{"compound": "a-Ga-Zn-O (cation ratio Ga:Zn = 1:5)", "system": "O atom (bonded to 2 Ga and 2 Zn; 3.99 Å from the defect) at interstitial H (charge -1; as a hydroxyl; nearest metals Ga at 2.4 Å, Zn at 2.5 Å, Zn at 2.5 Å, Zn at 2.6 Å and Zn at 3.0 Å)", "method": "LAK on r²SCAN geometries", "remark": "such values missed their lab check; a learned potential made the glass; it may ionize in a larger cell; metals trap two of the electrons, and in HSE06 such forms are almost never as stable as charge +1; includes a lasting rearrangement of the glass", "¹⁷O QCC (C_Q) [MHz]": -2.30}
{"compound": "amorphous-phase InGaZnO₄", "system": "O atom (bonded to 2 In, 1 Ga and 1 Zn; 3.01 Å from the defect) at interstitial H (charge -1; as H on metal; nearest metals Zn at 1.6 Å, Ga at 1.7 Å, Zn at 3.0 Å, Zn at 3.2 Å and Ga at 3.3 Å)", "method": "LAK on r²SCAN geometries", "remark": "such values missed their lab check; a learned potential made the glass; usually not the lowest form at this charge", "¹⁷O QCC (C_Q) [MHz]": -3.00}
{"compound": "amorphous indium gallium zinc oxide with an atomic ratio of In:Ga:Zn = 4:1:1", "system": "O atom (bonded to 4 In; 2.94 Å from the defect) at an O vacancy holding two H (charge +2; as one H on metal and a hydroxyl; the missing O was bonded to 3 In and 1 Zn; nearest metals Zn at 1.9 Å, In at 2.1 Å, In at 2.2 Å, In at 2.4 Å and In at 3.6 Å)", "method": "HSE06 on r²SCAN geometries", "remark": "such values missed their lab check; a learned potential made the glass", "¹⁷O QCC (C_Q) [MHz]": 1.92}
{"compound": "amorphous indium gallium zinc oxide with an atomic ratio of In:Ga:Zn = 2:1:1", "system": "O atom (bonded to 1 In, 2 Ga and 1 Zn at 1.87 to 2.32 Å), quenched structure 7, no defects", "method": "LAK on r²SCAN geometries", "remark": "such values missed their lab check; a learned potential made the glass", "¹⁷O QCC (C_Q) [MHz]": 2.75}
{"compound": "a-In-Ga-O (cation ratio In:Ga = 1:2)", "system": "O atom (bonded to 2 In and 2 Ga at 1.98 to 2.34 Å), quenched structure 2, no defects", "method": "r²SCAN with semicore states", "remark": "such values missed their lab check; a learned potential made the glass", "¹⁷O QCC (C_Q) [MHz]": -3.51}
{"compound": "amorphous indium gallium zinc oxide with an atomic ratio of In:Ga:Zn = 1:3:2", "system": "O atom (bonded to 1 In, 2 Ga and 1 Zn at 1.89 to 2.28 Å), quenched structure 4, no defects", "method": "LAK on r²SCAN geometries", "remark": "such values missed their lab check; a learned potential made the glass", "¹⁷O QCC (C_Q) [MHz]": -2.89}
{"compound": "amorphous indium gallium zinc oxide with an atomic ratio of In:Ga:Zn = 2:1:2", "system": "O atom (bonded to 1 In, 1 Ga and 1 Zn; 3.30 Å from the defect) at an O vacancy holding two H (charge +2; as one H on metal and a hydroxyl; the missing O was bonded to 1 In, 1 Ga and 2 Zn; nearest metals Zn at 1.8 Å, Zn at 2.0 Å, Ga at 2.2 Å, In at 2.9 Å and Zn at 3.3 Å)", "method": "r2SCAN", "remark": "such values missed their lab check; a learned potential made the glass", "¹⁷O QCC (C_Q) [MHz]": 4.18, "electric field gradient asymmetry parameter": 0.68}
{"compound": "amorphous indium gallium zinc oxide with an atomic ratio of In:Ga:Zn = 5:1:3", "system": "O atom (bonded to 1 In, 1 Ga and 2 Zn; 2.81 Å from the defect) at interstitial H (charge -1; as H on metal; nearest metals Zn at 1.7 Å, In at 1.8 Å, Zn at 2.6 Å, Zn at 3.1 Å and Ga at 3.2 Å)", "method": "HSE06 on r²SCAN geometries", "remark": "such values missed their lab check; a learned potential made the glass; usually not the lowest form at this charge", "¹⁷O QCC (C_Q) [MHz]": -2.69}